We ran HSE06 on silicon-site niobium (Nb_{Si}) in α-quartz SiO2 (space group P3_221) (in its lowest form at each charge) (remark: not checked against measurements) and found that its acceptor ionization energy (0/−1) is 6.70 eV, its pressure dependence of the (0/-1) level above E_V, d(E_T − E_V)/dP is 30 meV/GPa and its shift per unit pressure of the (0/-1) trap depth measured from the conduction band edge, E_C − E_T is 75 meV/GPa.
We ran HSE06 on a complex of hafnium-site silicon and the oxygen self-interstitial (Si_{Hf}–O_{i}) in monoclinic HfO2 (in its lowest form at each charge) (remark: not checked against measurements) and found that its charge-state transition level (+1/0) referenced to the VBM is 1.14 eV, its pressure dependence of the (+1/0) level above E_V, d(E_T − E_V)/dP is 31 meV/GPa and its shift per unit pressure of the (+1/0) trap depth measured from the conduction band edge, E_C − E_T is -31 meV/GPa.
We ran HSE06 on scandium-site indium (In_{Sc}) in C-type Sc2O3 (on the 8a site with 6 O neighbours at a mean 2.12 Å) (remark: the host's gap may be too narrow) and found that its charge-state transition level (0/−2) referenced to the VBM is 5.28 eV and its charge-state transition level (0/−2) under the CBM is 0.43 eV.
We ran HSE06 on Ga on Hf's site in HfZrO4 (space group Pc) (net spin 1 μB at charge 0 and 0 μB at charge -1) (remark: the same atoms are lower as another defect) and found that its acceptor ionization energy (0/−1) is 0.87 eV and its charge-state transition level (0/−1) under the CBM is 4.74 eV.
We ran HSE06 on a vacancy of O in rutile GeO2 (space group P42/mnm) (in its lowest form at each charge) (remark: not checked against measurements) and found that its charge-state transition level (+2/0) referenced to the VBM is 2.64 eV, its pressure dependence of the (+2/0) level above E_V, d(E_T − E_V)/dP is -4 meV/GPa and its shift per unit pressure of the (+2/0) trap depth measured from the conduction band edge, E_C − E_T is 57 meV/GPa.
We ran DD-RSH-CAM on an interstitial chromium atom (Cr_{i}) in α-Si3N4 (remark: a lower state may be missing; less sure for a partly filled d or f shell; this method missed its lab check) and found that its charge-state transition level (+2/+1) referenced to the VBM is 2.85 eV, its charge-state transition level (+2/+1) under the CBM is 4.41 eV, its charge-state transition level (+1/−3) referenced to the VBM is 6.03 eV and its charge-state transition level (+1/−3) under the CBM is 1.22 eV.
We ran r2SCAN+rVV10 on the W-on-S substitutional defect in suspended monolayer 2H-WS2 subjected to 4% equibiaxial tension (remark: such values missed their lab check) and found that its charge-state transition level (+1/0) referenced to the VBM is -0.07 eV, its donor ionization energy (+1/0) is 1.08 eV, its position of the +1/0 defect transition level relative to E_vac is -5.76 eV, its acceptor ionization energy (0/−1) is 1.07 eV, its charge-state transition level (0/−1) under the CBM is -0.06 eV and its position of the 0/-1 defect transition level relative to E_vac is -4.62 eV.
When an indium substitutional (In_{C}) in C (space group Fd-3m) is calculated with r2SCAN with HSE06 band edges (remark: not converged with the cell's size; a charge may not be stable; an unsure finite-size correction; the host's gap may be too narrow; this method missed its lab check), the charge-state transition level (+2/+1) referenced to the VBM is 0.08 eV and the charge-state transition level (+2/+1) under the CBM is 5.22 eV.
When an interstitial silver atom (Ag_{i}) in AlN is calculated with HSE06 (remark: a lower state may be missing; less sure for a partly filled d or f shell; the host's gap may be too narrow; this method missed its lab check), the charge-state transition level (+2/+1) referenced to the VBM is 0.34 eV, the charge-state transition level (+2/+1) under the CBM is 5.25 eV, the charge-state transition level (+1/−1) referenced to the VBM is 4.94 eV and the charge-state transition level (+1/−1) under the CBM is 0.65 eV.
We ran HSE06 on Bi on Ti's site in anatase TiO2 (space group I41/amd) (in its lowest form at each charge) (remark: not checked against measurements) and found that its charge-state transition level (+1/−1) referenced to the VBM is 2.69 eV, its pressure dependence of the (+1/-1) level above E_V, d(E_T − E_V)/dP is 27 meV/GPa and its shift per unit pressure of the (+1/-1) trap depth measured from the conduction band edge, E_C − E_T is -28 meV/GPa.
When an interstitial carbon atom (C_{i}) in zinc-blende AlP is calculated with DD-RSH-CAM (remark: a lower state may be missing; this method missed its lab check), the charge-state transition level (+2/+1) referenced to the VBM is 0.32 eV, the charge-state transition level (+2/+1) under the CBM is 2.17 eV, the charge-state transition level (+1/0) referenced to the VBM is 0.97 eV, the donor ionization energy (+1/0) is 1.52 eV, the acceptor ionization energy (0/−1) is 1.92 eV and the charge-state transition level (0/−1) under the CBM is 0.57 eV.
When interstitial Mo in diamond cubic Si (space group Fd-3m) (net spin 1 μB at charge +1 and 0 μB at charge 0) is calculated with r2SCAN (remark: this method missed its lab check), the charge-state transition level (+1/0) referenced to the VBM is 0.08 eV and the donor ionization energy (+1/0) is 0.70 eV. As measured, Si (Fd-3m) has a defect level above the valence band of 0.28 eV (for Mo, donor, interstitial) and a defect level above the valence band of 0.28 eV (for Mo, donor, interstitial, activation energy).